Simulation summary

Formula & Symmetry & Case & Functional & Remark & Surface energy γ [J/m^2] \\
\hline
HfPdSb(010) & Pnma & 6.5 Å film & BLYP & doubtful: it includes the strain energy of another functional's geometry & 0.45 \\
RhAg$_8$(110) & I4/mmm & 12.0 Å film & rVV10 & doubtful: it includes the strain energy of another functional's geometry & 1.09 \\
CsK$_2$AsO$_4$(100) & I-42m & 15.9 Å film & SevenNet-l3i5 (machine-learned potential) & - & 0.30 \\
AlP$_3$(0001) & R-3m & 9.1 Å film & r2SCAN+rVV10 & - & 0.47 \\